H at the coincidence boundary between Cu (111) and W (110), 1.11 nm² of interface per solute atom, supercell with 10:8 surface cells, rotation angle 5.3°, in-plane strains in W of -0.3% and -2.3% by r²SCAN (remark: not checked against measurements; an idealized interface, with no sites tried inside the W; the conductor would break within itself first) → free-surface segregation energy from an interstitial site in bulk Cu (negative if bound) (solute on the W fracture surface) -1.21 eV